Computed values

crystal & symmetry & case & method & result \\
\hline
TaWMo & Fmm2, orthorhombic & (001) in-plane biaxial strain of +1.5% & DFT-PBE & maximum distance from W to its first-shell neighbors 2.842 angstrom; strain along the (001) plane normal -1.349 % \\
ordered Hf$_{0.5}$Zr$_{0.5}$WP$_2$ & Pmm2, orthorhombic & (010) in-plane biaxial strain of -1.5% & DFT-r2SCAN & maximum distance from W to its first-shell neighbors 2.531 angstrom; strain along the (010) plane normal 1.273 % \\
ordered W$_{0.25}$Mo$_{0.75}$N & P2/m, monoclinic & uniaxially strained by +1% along [010] & DFT-PBEsol & maximum distance from W to its first-shell neighbors 2.159 angstrom; mean ε$_{trans}$ -0.249 % \\
ordered W$_{0.2}$Mo$_{0.8}$ & Fmmm, orthorhombic & (001) in-plane biaxial strain of +2% & DFT-PBE & maximum distance from W to its first-shell neighbors 2.800 angstrom; strain along the (001) plane normal -1.756 % \\
ordered W$_{0.5}$Mo$_{1.5}$N & Imm2, orthorhombic & (001) in-plane biaxial strain of -1.5% & DFT-PBEsol & maximum distance from W to its first-shell neighbors 2.113 angstrom; strain along the (001) plane normal 1.984 % \\
TaNbW2C4 & P2/m & +0.5% biaxial strain in the (100) plane & DFT-r2SCAN & maximum distance from W to its first-shell neighbors 2.205 angstrom; strain along the (100) plane normal -0.425 % \\
TaW$_5$N$_6$ & Pm, monoclinic & (001) in-plane biaxial strain of -0.8% & DFT-r2SCAN & maximum distance from W to its first-shell neighbors 2.247 angstrom; strain along the (001) plane normal 0.773 % \\
VWN$_2$ & Pmm2, orthorhombic & 5 GPa & DFT-PBEsol & maximum distance from W to its first-shell neighbors 2.133 angstrom; dilatation ΔV/V -1.286 % \\
WMoSi4 & C2/m & -2% biaxial strain in the (001) plane & DFT-PBEsol & maximum distance from W to its first-shell neighbors 2.598 angstrom; strain along the (001) plane normal 1.016 % \\
W$_2$MoGeSi$_5$ & Cm, monoclinic & (001) in-plane biaxial strain of +3% & DFT-r2SCAN & maximum distance from W to its first-shell neighbors 2.754 angstrom; strain along the (001) plane normal -0.991 % \\
TaW & Cmmm, orthorhombic & uniaxially strained by -4.5% along [010] & DFT-r2SCAN & maximum distance from W to its first-shell neighbors 2.832 angstrom; mean ε$_{trans}$ 1.792 % \\
WRu$_4$Ir & Amm2, orthorhombic & uniaxially strained by -3.6% along [100] & DFT-PBEsol & maximum distance from W to its first-shell neighbors 2.792 angstrom; mean ε$_{trans}$ 1.078 % \\
NbWO4 & Cmmm & -2.4% biaxial strain in the (100) plane & DFT (LDA) & maximum distance from W to its first-shell neighbors 1.987 angstrom; strain along the (100) plane normal 0.766 % \\
TaWN2 & Pmm2 & +0.5% biaxial strain in the (010) plane & DFT-PBEsol & maximum distance from W to its first-shell neighbors 2.207 angstrom; strain along the (010) plane normal -0.288 % \\
ordered W$_{0.75}$Mo$_{0.25}$Se$_2$ & Imm2, orthorhombic & uniaxially strained by +1.5% along [001] & rVV10 & maximum distance from W to its first-shell neighbors 2.586 angstrom; mean ε$_{trans}$ -0.299 % \\
Sr2ZnWO6 & P21/c & +1.5% uniaxial strain along [010] & DFT-PBEsol & maximum distance from W to its first-shell neighbors 1.932 angstrom; mean ε$_{trans}$ -0.442 % \\
W$_2$MoO$_9$ & Cmmm, orthorhombic & 10 GPa & DFT-PBE & maximum distance from W to its first-shell neighbors 1.895 angstrom; dilatation ΔV/V -5.261 % \\
W$_2$Co$_2$CuAl$_3$ & Pmmm, orthorhombic & - & DFT-PBE & maximum distance from W to its first-shell neighbors 2.751 angstrom \\
ordered NbW$_{0.5}$Mo$_{0.5}$S$_4$ & Pmm2, orthorhombic & - & r²SCAN+D3(BJ) & maximum distance from W to its first-shell neighbors 2.420 angstrom \\
TaWS$_4$ & Cm, monoclinic & uniaxially strained by +3.6% along [100] & PBE+D3(BJ) & maximum distance from W to its first-shell neighbors 2.430 angstrom; mean ε$_{trans}$ -0.217 % \\
Ti$_2$NbWCo$_8$ & Pmm2, orthorhombic & - & DFT-PBEsol & maximum distance from W to its first-shell neighbors 2.855 angstrom \\
W$_3$Mo$_4$ & Fmmm, orthorhombic & (001) in-plane biaxial strain of +0.8% & DFT-PBE & maximum distance from W to its first-shell neighbors 2.771 angstrom; strain along the (001) plane normal -0.700 % \\
WMoS2Se2 & Pm & +1.5% biaxial strain in the (001) plane & r²SCAN+D3(BJ) & maximum distance from W to its first-shell neighbors 2.535 angstrom; strain along the (001) plane normal -0.815 % \\
monoclinic WO$_3$ & P2$_1$/c, monoclinic & (001) in-plane biaxial strain of -0.8% & DFT-PBEsol & maximum distance from W to its first-shell neighbors 2.108 angstrom; strain along the (001) plane normal 0.394 % \\
NbWSn$_2$S$_8$ & Cm, monoclinic & uniaxially strained by +2% along [100] & PBE+D3(BJ) & maximum distance from W to its first-shell neighbors 2.439 angstrom; mean ε$_{trans}$ -0.388 % \\
TaW$_7$ & C2/m, monoclinic & (001) in-plane biaxial strain of -1.5% & DFT-PBEsol & maximum distance from W to its first-shell neighbors 2.783 angstrom; strain along the (001) plane normal 1.450 % \\
ordered W$_{0.5}$Mo$_{0.5}$N & Pmm2, orthorhombic & - & DFT-PBEsol & maximum distance from W to its first-shell neighbors 2.177 angstrom \\
W5Mo2 & Fmmm & - & DFT-PBE & maximum distance from W to its first-shell neighbors 2.760 angstrom \\
WTiSi2 & Pmc21 & -1% uniaxial strain along [001] & DFT-PBEsol & maximum distance from W to its first-shell neighbors 2.584 angstrom; mean ε$_{trans}$ 0.341 % \\
WMoSe4 & Pmmn & -4.5% uniaxial strain along [001] & PBE+D3(BJ) & maximum distance from W to its first-shell neighbors 2.534 angstrom; mean ε$_{trans}$ 0.854 % \\
ordered W$_{0.5}$Mo$_{0.5}$ & Pmm2, orthorhombic & uniaxially strained by -1.2% along [010] & DFT-PBEsol & maximum distance from W to its first-shell neighbors 2.737 angstrom; mean ε$_{trans}$ 0.394 % \\
ordered W$_{0.25}$Mo$_{0.75}$O$_3$ & Pm, monoclinic & uniaxially strained by +2.4% along [100] & rev-vdW-DF2 & maximum distance from W to its first-shell neighbors 2.177 angstrom; mean ε$_{trans}$ -0.743 % \\